DFT results

| crystal | symmetry | system | method | min. optical phonon freq. at Γ (imag. as negative) [cm^-1] |
|---|---|---|---|---|
| GeSi | Fmmm, #69 | 1 GPa | BEEF-vdW | 113.5 |